{"formula": "ordered AlSCl₀.₅Br₀.₅", "sg": "Cm", "xc": "HISS", "calculated band gap [eV]": 5.02}
{"formula": "BaBiCuSe₃", "sg": "P2₁/m", "xc": "HSEsol", "calculated band gap [eV]": 1.49}
{"formula": "Cu2TlGaS4", "sg": "I-4", "xc": "HSE06", "calculated band gap [eV]": 1.06}
{"formula": "CdHgSe₃Zn", "sg": "Cm", "xc": "rMS-RPBEl", "calculated band gap [eV]": 0.39}
{"formula": "K₂S₄SnSr", "sg": "I4̄2m", "case": "(001)-plane biaxial strain: -1.5%", "xc": "HSE06", "calculated band gap [eV]": 3.46}
{"formula": "ordered Cd₀.₅Zn₀.₅GeP₂", "sg": "I4̄", "xc": "TPSS", "calculated band gap [eV]": 1.20}
{"formula": "ordered ZnS₀.₅Te₀.₅", "sg": "R3m", "case": "[0001]–[11̄00] shear strain: +5.4%", "xc": "DD-r²SCANH", "calculated band gap [eV]": 1.54, "experimental value": "unstrained ZnS0.5Te0.5 (alloy): band gap = 2.36 eV"}
{"formula": "Ge₄PbSi₃", "sg": "R3m", "case": "(0001)-plane biaxial strain: -0.75%", "xc": "HSE06", "calculated band gap [eV]": 0.00}
{"formula": "AgY₃Zn₂", "sg": "P4/mmm", "xc": "HSE06", "calculated band gap [eV]": 0.00}
{"formula": "cubic CTa", "case": "(110)-plane biaxial strain: -1%", "xc": "HSE06", "calculated band gap [eV]": 0.00}
{"formula": "C₂Nb₂Ti", "sg": "Immm", "xc": "HSEsol+SOC", "calculated band gap [eV]": 0.00}
{"formula": "As₃Mg₂PPbSn", "sg": "P1", "xc": "r²SCAN+rVV10", "calculated band gap [eV]": 0.65}
{"formula": "ScIn2Al", "sg": "P4/mmm", "case": "on the lattice of YIn2Al", "xc": "HSE12s", "calculated band gap [eV]": 0.00}
{"formula": "Cl₂Pb₂SiSr", "sg": "C2/m", "xc": "r²SCAN+SOC", "calculated band gap [eV]": 0.00}
{"formula": "Ga₃Y", "sg": "Pm3̄m", "case": "using the YAl₃ cell parameters", "xc": "WC", "calculated band gap [eV]": 0.00}
{"formula": "Al₄Ga₃La₂Zn", "sg": "P4̄m2", "xc": "HSE06", "calculated band gap [eV]": 0.00}
{"formula": "Ba₂CuFO₂", "sg": "R3̄m", "xc": "LDA", "calculated band gap [eV]": 2.07}
{"formula": "AgF₆GaSn", "sg": "P312", "case": "(112̄0)-plane biaxial strain: -3%", "xc": "HSE06", "calculated band gap [eV]": 4.17}
{"formula": "FrRbSSe₃", "sg": "Cm", "xc": "SG4", "calculated band gap [eV]": 0.00}
{"formula": "GaO₂SSb", "sg": "P4mm", "xc": "LDA", "calculated band gap [eV]": 0.70}
{"formula": "MgS₆V₂", "sg": "C2/m", "case": "(001)-plane biaxial strain: +3%", "xc": "GGA-PBEsol", "calculated band gap [eV]": 0.58}
{"formula": "ordered CdS₀.₂₅Se₀.₂₅Te₀.₅", "sg": "Amm2", "xc": "mBEEF", "calculated band gap [eV]": 1.04}
{"formula": "Al₂BIn₂Sb₅", "sg": "Imm2", "xc": "HSE06", "calculated band gap [eV]": 0.59}
{"formula": "AuGeAs", "sg": "R3m", "xc": "PBE0", "calculated band gap [eV]": 1.66}
{"formula": "Rb2Mg3GeP4", "sg": "C222", "xc": "GW (G0W0@HSE06)", "calculated band gap [eV]": 2.24}
{"formula": "InN₆Y₅", "sg": "P2/m", "case": "(010)-plane biaxial strain: +1.6%", "xc": "HSE06", "calculated band gap [eV]": 1.59}
{"formula": "ordered SnS₀.₂₅Se₀.₅Te₀.₂₅", "sg": "P2/m", "xc": "HSE06", "calculated band gap [eV]": 0.00}
{"formula": "Mo₂NbSe₂Te₄", "sg": "P3m1", "case": "(0001)-plane biaxial strain: -3%", "xc": "HISS+SOC", "calculated band gap [eV]": 0.00}
{"formula": "Na₆OS₂", "sg": "P3̄m1", "xc": "DSH", "calculated band gap [eV]": 4.25}
{"formula": "NPdScTi₂", "sg": "I4/mcm", "xc": "PBEsol+DMFT", "calculated band gap [eV]": 0.00}
{"formula": "C₄Nb₃Zr", "sg": "Cmmm", "xc": "LAK", "calculated band gap [eV]": 0.00}
{"formula": "ordered Cd₀.₄Zn₀.₆S₀.₂Se₀.₈", "sg": "R3m", "case": "(112̄0)-plane biaxial strain: -4.5%", "xc": "HISS", "calculated band gap [eV]": 2.30}